DFT results

| formula | symmetry | theory | remark | conduction-band effective mass [mₑ] |
|---|---|---|---|---|
| Pb2TeCl2 | P-3m1 | LDA | - | 0.30 |
| Pb2Sn2Se3Te | Cm | r2SCAN+rVV10 | doubtful: the gap is so narrow that the bands may be inverted | 0.30 |
| Cu2CdTiS2Se2 | Fmm2 | r2SCAN | - | 0.86 |
| RbAlC2O6 | R-3 | PBEsol | - | 1.40 |
| RaSrMgMoO6 | F-43m | r2SCAN+D3(BJ) | - | 1.11 |
| Cd2ZnS2Te | Imm2 | HSE06 | - | 0.15 |
| Mg4SSeTe2 | Amm2 | PBEsol | - | 0.22 |
| Cs2SeCl4Br2 | I4/mmm | WC | - | 0.48 |
| Mg3Be2CdTe6 | Cm | r2SCAN | - | 0.20 |
| Cd2Pb2SeS3 | C2 | PBEsol | doubtful: the gap is so narrow that the bands may be inverted | 0.16 |
| Ca4SbTe2Cl | I4/mmm | r2SCAN+D4 | doubtful | 0.39 |
| GaPSSe3 | P1 | PBEsol | - | 0.65 |
| LiK2BiF6 | R-3 | WC | - | 1.72 |
| BiNbO4 | C2/c | TASK | - | 1.26 |
| K3Sc3Se2STe3 | Cm | LDA | doubtful | 0.57 |
| Ga4AlSb3As2 | Imm2 | HSE06 | - | 0.05 |
| FrCsAgTlCl6 | F-43m | rMGGAC | - | 0.30 |
| Pb5SnTe6 | C2/m | r2SCAN+rVV10 | doubtful | 0.14 |
| CaMg2PAs | P3m1 | PBEsol | - | 0.38 |
| VCdBr4 | C2/m | r2SCAN+rVV10 | - | 0.36 |
| Ag3TaS3Te | R3m | rev-vdW-DF2 | - | 0.49 |
| MgPb3Sn2Te6 | C2/m | SCAN+rVV10 | doubtful | 0.19 |
| AuBr | I41/amd | PBEsol | - | 0.17 |
| Rh4S3OCl4 | P3m1 | r2SCAN+rVV10 | doubtful | 1.74 |